formula, functional, B0 [GPa]
L21 Ru2FeSi, DFT (r2SCAN), 270